Simulation summary

| Compound | Symmetry | Method | Total magnetic moment per atom [μ_B/atom] |
|---|---|---|---|
| AgOsBr6 | R-3 | r2SCAN+rVV10 | 0.00 |